Simulation summary

| Crystal | Case | Theory | Remark | Result |
|---|---|---|---|---|
| polar orthorhombic (Pca21) ZrO2 with Bi on 12.5% of the cation sites and compensating vacancies on 3.12% of the O sites | stress-free, one quasi-random Zr28Bi4O62 cell | r2SCAN+rVV10 | - | ECN of Bi 5.6; mean bond distance of Bi to its bonded neighbours 2.287 angstrom; ECN of Zr 6.4; mean bond distance of Zr to its bonded neighbours 2.136 angstrom; ECN of O 3.2; mean bond distance of O to its bonded neighbours 2.146 angstrom |
| t-phase Hf0.5Zr0.5O2 (P42/nmc) with 18.8% Bi (cation-site basis) and 4.69% compensating O vacancies (O-site basis) | stress-free, one quasi-random Hf13Zr13Bi6O61 cell | r2SCAN+rVV10 | the tetragonal cell is distorted, and is tetragonal only on average | ECN of Bi 6.2; mean bond distance of Bi to its bonded neighbours 2.344 angstrom; ECN of Hf 6.6; mean bond distance of Hf to its bonded neighbours 2.131 angstrom; ECN of Zr 6.6; mean bond distance of Zr to its bonded neighbours 2.152 angstrom |
| Bi-doped antipolar orthorhombic Pbca ZrO2 with 18.8% Bi on the cation sites and 4.69% charge-compensating O vacancies on the O sites | stress-free, one quasi-random Zr26Bi6O61 cell | r2SCAN+rVV10 | - | ECN of Bi 5.4; mean bond distance of Bi to its bonded neighbours 2.282 angstrom; ECN of Zr 6.5; mean bond distance of Zr to its bonded neighbours 2.144 angstrom; ECN of O 3.2; mean bond distance of O to its bonded neighbours 2.155 angstrom |
| anatase cell of 8 TiO2 units with 1 Bi and 1 Ta occupying Ti positions | lowest arrangement found, stress-free, space group P1 | r2SCAN+rVV10 | not checked against measurements | ECoN(Bi) 5.6; maximum deviation of bismuth from its ideal crystallographic position 0.07 angstrom; average Ta–ligand bond length 1.971 angstrom; shortest Ta–X bond (X = any bonded atom) 1.933 angstrom; ECoN(Ta) 5.9; maximum deviation of tantalum from its ideal crystallographic position 0.16 angstrom |
| tetragonal (P42/nmc) Hf0.5Zr0.5O2 with Bi on 12.5% of the cation sites and compensating vacancies on 3.12% of the O sites | stress-free, one quasi-random Hf14Zr14Bi4O62 cell | r2SCAN+rVV10 | the tetragonal cell is distorted, and is tetragonal only on average | ECN of Bi 5.6; mean bond distance of Bi to its bonded neighbours 2.294 angstrom; ECN of Hf 6.4; mean bond distance of Hf to its bonded neighbours 2.125 angstrom; ECN of Zr 6.6; mean bond distance of Zr to its bonded neighbours 2.153 angstrom |
| anatase TiO2 co-doped with 1 Bi substituting for Ti and 1 interstitial H per 8 formula units | lowest arrangement found, stress-free, space group P1 | r2SCAN+rVV10 | not checked against measurements | ECoN(Bi) 5.7; maximum deviation of bismuth from its ideal crystallographic position 0.09 angstrom; maximum deviation of oxygen from its ideal crystallographic position 0.89 angstrom; average H–ligand bond length 0.976 angstrom; shortest H–X bond (X = any bonded atom) 0.976 angstrom; ECoN(H) 1 |